Ba2SrSn3O9 [Cmmm] by PBE => energy of formation -2.2 eV per atom
hafnium chromium nitride HfCrN2 [P-3m1] by LDA (remark: doubtful: it includes the strain energy of another functional's geometry) => energy of formation -1.1 eV per atom
magnesium zinc sulfide MgZn5S6 [P3m1] by PBEsol => energy of formation -0.9 eV per atom
yttrium scandium aluminum oxide YScAl2O6 [P-3m1] by revTPSS (remark: doubtful: it includes the strain energy of another functional's geometry) => energy of formation -3.3 eV per atom
Sc2BN3 [P4/mmm] by PET-MAD-S 1.6 (machine-learned potential) => energy of formation -0.9 eV per atom
calcium scandium germanide CaSc2Ge2 [P4mm] by r2SCAN (remark: doubtful: it includes the strain energy of another functional's geometry) => energy of formation -0.5 eV per atom
nickel mercury germanide Ni4HgGe [P-6m2] by PET-OMat-S (machine-learned potential) => energy of formation 0.1 eV per atom
Tl2InSbS4 [P-42c] by LDA => energy of formation -0.2 eV per atom